Computed values

r2SCAN+D3(BJ) run on MoSTe, sheet, two layers, parallel, Te over a hollow finished: lattice parameter a = 3.351 angstrom, average nearest-neighbour interatomic distance = 2.520 angstrom, z_max − z_min of the atomic positions = 9.933 angstrom, centre-to-centre interlayer spacing = 6.577 angstrom